diamond cubic silicon, Tc_Si, charge 0, spin 1/2, about D2d symmetry, nucleus: Tc with 4 Si at 2.37 Å, part of the defect and with the most spin | r2SCAN on HSE06 geometries (remark: transition-metal guests' couplings missed their lab check; the orbital term is left out, and may be large) | isotropic ⁹⁹Tc hyperfine coupling a -122 MHz | axial ⁹⁹Tc hyperfine coupling b (A∥ = a + 2b) 73.2 MHz
InGaZnO₄ with an amorphous structure, O atom (bonded to 1 In, 1 Ga and 2 Zn at 1.87 to 2.27 Å), defect-free, quenched sample 7 | r2SCAN with semicore states (remark: such values missed their lab check; a learned potential made the glass) | ¹⁷O quadrupole coupling C_Q (eQV_zz/h) 3.18 MHz
Er-doped polar orthorhombic ZrO₂ (Pca2₁) with Er on 6.25% of cation sites and charge-compensating vacancies on 1.56% of O sites, stress-free, one quasi-random Zr30Er2O63 cell, lowest unconstrained path found for polarization reversal in 32 formula units | HSE06 on r2SCAN+rVV10 geometries (remark: 4f levels left out) | computed bandgap energy (at the transition state) 5.25 eV
an isolated pair of neutral Mo and Rh atoms, lowest electronic state found, classical scattering by the repulsive part of the potential, by centre-of-mass energy | scalar-relativistic PBE0 (remark: not checked against measurements) | transport cross-section σ_tr at E = 100 eV 4.44 Å² | transport cross-section σ_tr at E = 300 eV 3.00 Å² | transport cross-section σ_tr at E = 1000 eV 1.78 Å² | transport cross-section σ_tr at E = 3000 eV 0.955 Å²
gas-phase ion-pair formation e⁻ + BH2(OtBu) → BH(OtBu)⁺ + H⁻ + e⁻ | B2GP-PLYP-D3(BJ)//ωB97X-D3(BJ) (remark: not checked against measurements) | 0 K thermochemical threshold energy 9.48 eV
CH₂COH* → CHCOH* + H* on Rh(111) | rev-vdW-DF2 | breaking C-H bond distance at the TS 1.52 Å | magnitude of the TS imaginary frequency with the slab atoms held fixed 782 cm^-1 | net charge on the adsorbate at the saddle point (Bader partitioning) -0.16 e | ΔZPE‡ (forward) -0.11 eV
a shorted capacitor of tetragonal (P4mm) KNbO3 (001) between Pt(001) electrodes, 17 cation planes thick, ending in NbO2, fcc Pt strained to fit the film, abrupt single-domain model, planes counted from the interface that the polarization points away from | r2SCAN+rVV10 (remark: not checked against measurements) | N(E_F) in cation plane 7 0.013 per eV per cation | N(E_F) in cation plane 8 0.00048 per eV per cation | N(E_F) in cation plane 9 0.049 per eV per cation | N(E_F) in cation plane 10 0.0013 per eV per cation | N(E_F) in cation plane 11 0.12 per eV per cation | N(E_F) in cation plane 12 0.0028 per eV per cation
Si-decorated Σ5 (210)[001] symmetric tilt GB in face-centred cubic Cu, substituting for Cu, 7.0 solute atoms per nm² | DFT (r2SCAN) (remark: the solute changed the boundary's structure) | d_min(Si-Cu) 2.25 Å | Bader charge q_B of the Si impurity 0.17 e | expansion normal to the boundary relative to the clean boundary 0.13 Å
gas-phase reaction [AlEtCl2]2 → 2 AlEtCl2 | r2SCAN-D4//PBE0-D3(BJ) | dissociation enthalpy at 298 K 133.3 kJ mol⁻¹
SiOCH, modeled as methylated amorphous SiO₂ with 2.8 Si-CH₃ and 1.4 OH per nm², reaction O-H* + Ru(EtCp)2 → O-Ru(EtCp)* + EtCpH (Ru(EtCp)2 = bis(ethylcyclopentadienyl)ruthenium) at a full inhibitor layer of bis(dimethylamino)dimethylsilane (bound by SiMe2(NMe2)2 + H* → SiC4H12N* + C2H7N; 0.7 per nm²), 1.45 nm² cell | HSE06-D3(BJ)//r2SCAN+rVV10 (remark: not checked against measurements; one patch of a glass that a learned potential made; the slab may have a lower form) | final-state energy with products adsorbed, relative to reactants at infinite separation 1.10 eV | overall energy change of reaction from isolated reactants to isolated products 2.40 eV
reaction Ru(PhEt)(chd)(g) + 2 H2(g) → Ru(s) + C6H6(g) + 4 C2H4(g), PhEt: ethylbenzene, chd: 1,3-cyclohexadiene | r2SCAN+rVV10//rev-vdW-DF2 (remark: this method missed its lab check, putting depositions too far uphill) | E_elec(products) − E_elec(reactants) 1.06 eV | free energy of reaction, ΔG_r, at 200 °C and a partial pressure of 1 bar for each gas -0.84 eV | free energy of reaction, ΔG_r, at 300 °C and a partial pressure of 1 bar for each gas -1.25 eV | free energy of reaction, ΔG_r, at 400 °C and a partial pressure of 1 bar for each gas -1.65 eV
Σ41 (443)[1-10] symmetric tilt grain boundary in CsCl-type NiAl | r2SCAN + Landauer transport (remark: this method missed its lab check on pure metals' clean boundaries) | RA 0.756 fΩ m² | mean electron reflectance 44.8 % | G/A (Landauer) 0.5926 ×10¹⁵ S/m²
clean W(110), HfCl4 adsorbed on a full inhibitor layer of CF3COOH (bound by CF3COOH → C2OF3* + O* + ½ H2; 3.4 per nm²), less one molecule per cell,, 1.48 nm² cell | r2SCAN+rVV10 (remark: not checked against measurements) | adsorption energy for molecular (undissociated) adsorption, negative if favourable -1.57 eV
gaseous furan | binary-encounter-Bethe (BEB) theory on Hartree-Fock orbitals with an ωB97M-V threshold | peak total electron-impact ionisation cross-section 9.51 Å²
dissociation of adsorbed CCHCHCHC into adsorbed CHCHC and CHC on the Si-terminated TaSi₂(101̄2) surface | harmonic transition-state theory on RPBE//rev-vdW-DF2 (remark: the surface itself rearranges) | log₁₀ of the forward rate constant k_f (s⁻¹) at 200 °C 3.7 | log₁₀ of the forward rate constant k_f (s⁻¹) at 300 °C 5.4 | log₁₀ of the forward rate constant k_f (s⁻¹) at 400 °C 6.5 | base-10 logarithm of the per-site reverse rate constant in s⁻¹ at 300 °C and unit coverages -0.5
molybdenum disilicide (I4/mmm, no. 139), slip on (013) with slip vector [100], between atomic planes 2.00 Å apart | DFT (r2SCAN) (remark: not checked against measurements) | γ_us (normal relaxation only) 3156 mJ/m² | fraction of the full slip at which the generalized stacking fault energy peaks, relaxed only along the normal 0.5 | ideal shear strength (atoms relaxed only normal to the slip plane) 29.70 GPa